According to PBEsol, the (110) facet of BaAsF [Cmcm, No. 63] (8.5 Å film) has an E_surf of 0.62 J/m². According to BEEF-vdW, the (0001) surface of Cu3Zn [P63/mmc] (8.4 Å film) (remark: doubtful: it includes the strain energy of another functional's geometry) has an E_surf of 1.14 J/m². At the r²SCAN level, the (001) surface of ZrTiAg [P4/nmm] (9.3 Å film) shows an E_surf of 1.41 J/m². According to HSE06, the (100) facet of gallium aluminum nitride GaAl4N5 [I-4, No. 82] (10.4 Å film) has an E_surf of 4.29 J/m².